DFT results

| formula | symmetry | case | method | remark | result |
|---|---|---|---|---|---|
| RuAl6 | Cmcm | Co substituting for Ru, 1 in 4 | optB88-vdW | doubtful: it includes the strain energy of another functional's geometry | substitution energy 0.96 eV |
| tetragonal NbRuO₄ | I4₁md | - | HISS | doubtful | calculated band gap 2.56 eV |
| Heusler InNi₂Mg(110) surface | Fm-3m | 8.6 Å thick | LDA | - | surface energy 1.57 J/m2 |
| orthorhombic Ru₂LaB₂(010) surface | Fddd | 6.8 Å thick | HSE03 | doubtful: it includes the strain energy of another functional's geometry | surface energy 2.10 J/m2 |
| Mg8Pt2Bi3 | Cmmm | neutral Pt vacancy, 26-atom cell | PBEsol | - | density of states within about 0.4 eV of the Fermi level 0.359 states/eV per atom |
| tetragonal Cu₂NiMo(110) surface | P4mm | 9.1 Å thick | r2SCAN+rVV10 | - | work function 4.51 eV |
| monoclinic W₂Sc₂C₃ | C2/m | - | r2SCAN+SOC | doubtful: it includes the strain energy of another functional's geometry | formation energy -0.56 eV/atom |
| monoclinic HfSbTe₄ | C2/m | - | r2SCAN+D3(BJ) | - | mean spacing of the layers 6.632 Å |
| rhombohedral Mo₄C₃(11-20) surface | R3m | 7.5 Å thick | HSE06 | doubtful: it includes the strain energy of another functional's geometry | surface energy 2.77 J/m2 |
| tetragonal AlPt₄La₂Ge₃ | P-4m2 | Ba replacing La, 1 in every 8 substituted | r2SCAN+SOC | - | density of states within about 0.4 eV of the Fermi level 0.514 states/eV per atom |
| CoPd2Ni | R3m | - | EAM (force field) | - | elastic constant C44 51.14 GPa; Poisson's ratio (Hill average) 0.351; longitudinal speed of sound in a polycrystal 4.902 km/s; transverse speed of sound in a polycrystal 2.350 km/s; elastic Debye temperature 333.1 K |
| monoclinic AlAsSe₃ | C2/m | neutral Se vacancy (next to 3 Al), 30-site supercell, all Δμ = 0 relative to the elemental phases | r2SCAN+D3(BJ) | - | formation energy 2.08 eV |
| TlF | - | (010) film, about 9 Å thick | GW (G0W0@r2SCAN) | - | calculated smallest direct gap 5.909 eV |
| monoclinic Al₃Ga₄P₃As₄ | Cm | neutral As-on-Al antisite (next to 1 As and 3 P), 28-site supercell, all Δμ = 0 relative to the elemental phases | PBEsol | - | formation energy 2.52 eV |
| orthorhombic AlRu₄Ti₃ | Fmmm | - | r2SCAN | - | density of states within about 0.4 eV of the Fermi level 0.418 states/eV per atom |
| triclinic Sn₂CuAu | P-1 | As replacing Sn (site 3 of 3), 1 in every 12 substituted | PBEsol | - | substitution energy 0.53 eV |